DFT results

Within r2SCAN+rVV10, a full inhibitor layer of dichlorodimethylsilane (bound by SiMe2Cl2 → SiC2H6Cl* + Cl*) on bare Cu(111) (1.48 nm² cell, 2.0 molecules per nm²) (remark: this method missed its lab check on layers' densities and losses; this layer may not form) is found to have a mean reaction energy per molecule of -1.33 eV.